Computed values

hexagonal YRh3Sn2 [P6mm]
functional: r²SCAN
plasma energy: 4.50 eV
root-mean-square Fermi velocity: 8.05 ×10⁵ m/s
ρ·λ: 20.1 ×10⁻¹⁶ Ω m²
plasma frequency along the direction where it is lowest: 3.00 eV
highest plasma frequency ω_p in any direction: 6.55 eV
ρ_0λ along the best axis: 10.2 ×10⁻¹⁶ Ω m²

triclinic RbCo(SO4)2 [P-1]
functional: r²SCAN+U
antiferromagnetic ordering temperature: 13 K
magnetic ordering temperature in the mean-field approximation: 34 K
Weiss temperature: -28 K
magnon bandwidth: 4.8 meV
maximum magnon velocity: 2.8 km s⁻¹

tetragonal SrMnRuGe2 [I-4m2]
functional: r²SCAN
on-site magnetic moment m_Sr: -0.05 μ_B
on-site magnetic moment m_Mn: 3.39 μ_B
on-site magnetic moment m_Ru: -0.17 μ_B
on-site magnetic moment m_Ge: -0.08 μ_B

monoclinic TiV2S6 [C2/m]
functional: r²SCAN+rVV10
cell volume per atom: 18.6 Å³ per atom

monoclinic Na2RaFeV2O8 [C2/m]
functional: r²SCAN+U
Fe-site μ_spin magnitude (incl. SOC): 3.46 μ_B
total spin moment (SOC included): 4.00 μB per formula unit

triclinic Li2Mn3O7 [P-1]
functional: r²SCAN+U
spin splitting between the valence band edges: 0.48 eV
opposite-spin conduction band edge above the CBM: 0.45 eV

tetragonal YBiCu2O2Se2 [P4mm]
functional: r²SCAN
energy separation ΔE to the next valence band: 0.00 eV

tetragonal MnCu3 [I4/mmm]
functional: r²SCAN+SOC
magnetocrystalline anisotropy coefficient: -0.34 MJ/m³
MCA energy: -0.10 meV per magnetic atom
net spin magnetization: 0.97 T

orthorhombic Tl2SeO4 [P212121]
functional: r²SCAN
non-SOC r2SCAN band gap: 3.85 eV

tetragonal LaMg2In2 [I4/mmm]
functional: r²SCAN
magnitude of e²qQ/h at the Mg site: 3.32 MHz
highest Mg NQR frequency: 0.996 MHz
EFG tensor eigenvalue V_zz for In: 2.24 ×10²¹ V/m²
In quadrupolar asymmetry parameter η_Q: 0.00
magnitude of e²qQ/h at the In site: 41.9 MHz
highest In NQR frequency: 6.98 MHz

hexagonal ZrPdGa [P63/mmc]
functional: r²SCAN
Ga 4p electron count per atom (filled states): 2.4
Ga 4p-band center vs. E_F (occupied states): -2.80 eV

CaGeSi [C2/m]
functional: r²SCAN
plasma energy: 1.96 eV
root-mean-square Fermi velocity: 4.32 ×10⁵ m/s
ρ·λ: 64.6 ×10⁻¹⁶ Ω m²
plasma frequency along the direction where it is lowest: 1.69 eV
highest plasma frequency ω_p in any direction: 2.39 eV
ρ_0λ along the best axis: 52.4 ×10⁻¹⁶ Ω m²

orthorhombic Gd3NbO7 [Cmcm]
functional: r²SCAN
electron effective mass along the c axis: 0.92 m_e
b-axis electron effective mass: 2.2 m_e
m_e* along a: 4.3 m_e

orthorhombic ZrAs2 [Pnma]
functional: r²SCAN
elastic stiffness C44: 61.0 GPa
elastic stiffness C55: 78.9 GPa
elastic stiffness C66: 101 GPa

monoclinic Na3MnPu2Se6 [C2/m]
functional: r²SCAN+rVV10
theoretical band gap of the insulating spin channel: 2.74 eV

Ta2FeNiSn2 [I-42d]
functional: r²SCAN
average Bader volume per Ta atom: 16.2 Å^3
average Bader volume per Fe atom: 15.2 Å^3
average Bader volume per Ni atom: 15.7 Å^3
average Bader volume per Sn atom: 20.8 Å^3

cubic GdB6 [Pm-3m]
functional: r²SCAN
mean Bader charge on gadolinium atoms: 1.82 e
mean Bader charge on boron atoms: -0.30 e

Li2CrVS4 [C2/m]
functional: r²SCAN
E_hull: 3 meV/atom
crystal binding energy relative to isolated atoms: 4.22 eV/atom
volumetric mass density: 3.22 g cm⁻³

hexagonal ordered Mg0.5Zn4.5Cu [P6/mmm]
functional: r²SCAN
remark: metallic, and in good metals electrons carry most of the heat
ratio of bulk modulus to shear modulus: 2.26
longitudinal sound velocity: 4.47 km s⁻¹
transverse sound velocity: 2.36 km s⁻¹
mean sound velocity v_m: 2.64 km s⁻¹
θ_D: 323 K
minimum lattice thermal conductivity: 0.87 W/mK

monoclinic TiSi2O6 [C2/c]
functional: r²SCAN
average Bader volume per Ti atom: 7.0 Å^3
average Bader volume per Si atom: 2.7 Å^3
average Bader volume per O atom: 15.3 Å^3

hexagonal Sm3CoGaS7 [P63]
functional: r²SCAN
S 3p electron count per atom (filled states): 4.7
normalized first moment of the occupied S 3p projected density of states about the VBM: -2.50 eV

rhombohedral Rb2Na2CdP2 [R-3m]
functional: r²SCAN+rVV10
energy separation ΔE to the next valence band: 0.00 eV

monoclinic Na2Rh2TiO6 [C2/m]
functional: r²SCAN
nearest-neighbour bond length d(Ti–O): 1.97 Å
nearest-neighbour bond length d(Rh–O): 2.05 Å
nearest-neighbour bond length d(Na–O): 2.37 Å

tetragonal Mg6RhZn [I4/mmm]
functional: r²SCAN
bare conduction-electron plasma energy E_p: 6.02 eV
smallest principal Drude plasma energy ħω_p: 4.63 eV
lowest volume plasmon energy E_p: 11.93 eV
Q_LSP (−ε′/ε″) at 633 nm: 0.61
solar energy absorption of an opaque layer: 26 %
daylight transmittance of a 10 nm film: 19 %

tetragonal Mn3Ni4Ga [I4/mmm]
functional: r²SCAN
Fermi-level DOS projected onto Mn 3d orbitals (per eV per Mn atom): 0.19
Fermi-level DOS projected onto Ni 3d orbitals (per eV per Ni atom): 0.37
Fermi-level DOS projected onto Ga 4s orbitals (per eV per Ga atom): 0.054
Fermi-level DOS projected onto Ga 4p orbitals (per eV per Ga atom): 0.32

Y5Ru2Te2 [Cmce]
functional: r²SCAN+rVV10
ε_1 at 633 nm: 8.0
Im(ε) at 633 nm: 15

rhombohedral Sc4MgAgIn2 [R-3m]
functional: r²SCAN
ratio of absorption cross-section to particle volume for a small sphere suspended in water at wavelengths of 400 to 700 nm: 20 μm²/μm³
ratio of absorption cross-section to particle volume for a small sphere suspended in water at wavelengths of 700 to 1350 nm: 5.1 μm²/μm³

hexagonal LaHfB4 [P6/mmm]
functional: r²SCAN
ratio of absorption cross-section to particle volume for a small sphere suspended in water at wavelengths of 400 to 700 nm: 14 μm²/μm³
ratio of absorption cross-section to particle volume for a small sphere suspended in water at wavelengths of 700 to 1350 nm: 6.8 μm²/μm³

BaZnNiF7 [P21/c]
functional: r²SCAN+U
magnetic moment per atom: 0.10 μB/atom

CaRh2Sn2 [I4/mmm]
functional: r²SCAN
lightness in the CIE L*a*b* color space: 74
a* (CIELAB colour): 3
CIE b*: 3
colour coordinate C* (CIELAB): 4

orthorhombic BaAcMnS4 [Cmcm]
functional: r²SCAN
Mn-site μ_spin magnitude (incl. SOC): 3.65 μ_B
total spin moment (SOC included): 4.00 μB per formula unit

monoclinic ordered Rb1.5K0.5InI3 [C2/m]
functional: r²SCAN+rVV10
mean Bader charge on rubidium atoms: 0.82 e
mean Bader charge on potassium atoms: 0.83 e
mean Bader charge on indium atoms: 0.64 e
mean Bader charge on iodine atoms: -0.76 e